DFT results

Q: What does r²SCAN ΔSCF on r²SCAN+rVV10 geometries give for a surface O atom (bonded to Mo of the adsorbate; accepting an H bond from O; 0.9 Å above the adsorbate-free surface's top heavy atom) beside the adsorbed product of the step O-MoCl4* + H2O → O-MoCl3(OH)* + HCl (earlier: MoCl5 binds at O-H and loses Cl as HCl) on monoclinic HfO2(-111) hydroxylated to 2.3 bridged and 2.3 terminal OH groups/nm² (θ = 0.76 nm⁻²) (remark: its lab check passed, but had no case like this; the product may have lower forms)?
A: The O 1s core ionization energy (relative to the vacuum level of the surface with no adsorbate, calibrated using one experimental peak) is 536.46 eV, the O 1s CLS relative to the substrate component is 1.25 eV, the O 1s XPS shift due to initial-state effects, measured from the substrate's own peak is 1.64 eV and the final-state (screening) contribution to the O 1s binding energy shift from the substrate line is -0.39 eV.

Task: estimate the PBEsol ΔSCF on r²SCAN+rVV10 geometries result for a surface O atom (bonded to 2 Si, and to Hf of the adsorbate; 0.5 Å below the adsorbate-free surface's top heavy atom) beside intact adsorbed Hf(OMe)4 on amorphous SiO2 surface at a coverage of 4.1 F atoms per nm² (θ = 0.69 nm⁻²) (remark: its lab check passed, but had no case like this; one small patch, and a learned potential made the glass; the surface is metastable, as it has a lower form; at best metastable, as a reacted form is lower).
Answer: O 1s core ionization energy (relative to the vacuum level of the surface with no adsorbate, calibrated using one experimental peak) 538.53 eV and O 1s CLS relative to the substrate component -0.25 eV